Computed values

Q: What does DFT-r2SCAN give for Zr3Ni8Au (space group P3m1)?
A: The DOS at E_F with SOC is 0.71 per eV per atom.

Task: estimate the DFT-r2SCAN result for Al5IrHf (space group P4/mmm, No. 123).
Answer: DOS at E_F with SOC 0.33 per eV per atom and atomisation energy per atom including spin-orbit effects 4.96 eV/atom

Task: estimate the DFT-r2SCAN result for Au2Pd6Sc (space group P4_2/mnm, No. 136).
Answer: DOS at E_F with SOC 0.47 per eV per atom

Q: What does r2SCAN+U give for SnCrGaO6 (space group P4_2nm, No. 102)?
A: The DOS at E_F with SOC is 0.03 per eV per atom.

Q: What does r2SCAN+rVV10 give for CuAgSbTe3 (space group P2_1/m, No. 11)?
A: The DOS at E_F with SOC is 0.42 per eV per atom.

Task: estimate the DFT-r2SCAN result for In3AuBa3Ge2 (space group P-62m, No. 189).
Answer: DOS at E_F with SOC 0.33 per eV per atom

Task: estimate the r2SCAN+rVV10 result for La5GeBi2 (space group Pbam, No. 55).
Answer: DOS at E_F with SOC 0.91 per eV per atom

Q: What does r2SCAN+rVV10 give for InSb2Se (space group Pm, No. 6)?
A: The DOS at E_F with SOC is 0.30 per eV per atom.

Q: What does r2SCAN+rVV10 give for NpCeKS4 (space group Imma, No. 74)?
A: The DOS at E_F with SOC is 0.84 per eV per atom.

Task: estimate the DFT-r2SCAN result for AuRh2Ta2 (space group P4/mbm, No. 127).
Answer: DOS at E_F with SOC 0.68 per eV per atom

Task: estimate the DFT-r2SCAN result for PaTcO5 (space group C2/c).
Answer: DOS at E_F with SOC 0.30 per eV per atom

Task: estimate the DFT-r2SCAN result for Ga2Au2ZrHf (space group P-6m2, No. 187).
Answer: DOS at E_F with SOC 0.30 per eV per atom

Q: What does r2SCAN+rVV10 give for Bi4Pt (space group C2/c, No. 15)?
A: The DOS at E_F with SOC is 0.39 per eV per atom.

Task: estimate the DFT-r2SCAN result for PdIrNb2 (space group P4/mmm, No. 123).
Answer: DOS at E_F with SOC 0.75 per eV per atom

Q: What does DFT-r2SCAN give for Al3Au2La2 (space group C2/m, No. 12)?
A: The DOS at E_F with SOC is 0.57 per eV per atom.

Task: estimate the DFT-r2SCAN result for PtLa2Ca (space group R3m, No. 160).
Answer: DOS at E_F with SOC 0.68 per eV per atom and atomisation energy per atom including spin-orbit effects 4.33 eV/atom

Task: estimate the DFT-r2SCAN result for AuIrY2 (space group Fm-3m, No. 225).
Answer: DOS at E_F with SOC 0.46 per eV per atom

Q: What does DFT-r2SCAN give for AuPd4Cr (space group C2/m, No. 12)?
A: The DOS at E_F with SOC is 0.96 per eV per atom.

Task: estimate the DFT-r2SCAN result for Au3Ca2P (space group Pmm2, No. 25).
Answer: DOS at E_F with SOC 0.36 per eV per atom

Task: estimate the DFT-r2SCAN result for Ru5CoTa6 (space group C2/m, No. 12).
Answer: DOS at E_F with SOC 0.55 per eV per atom and atomisation energy per atom including spin-orbit effects 7.05 eV/atom

Q: What does DFT-r2SCAN give for Ga2IrRh4Cr (space group P4/mmm, No. 123)?
A: The DOS at E_F with SOC is 0.54 per eV per atom.

Task: estimate the DFT-r2SCAN result for SnNi4Mg (space group F-43m, No. 216).
Answer: DOS at E_F with SOC 1.00 per eV per atom

Task: estimate the DFT-r2SCAN result for Sc2SiSb (space group Cmcm, No. 63).
Answer: DOS at E_F with SOC 0.30 per eV per atom

Task: estimate the DFT-r2SCAN result for La3Ir2Ga9 (space group Immm).
Answer: DOS at E_F with SOC 0.45 per eV per atom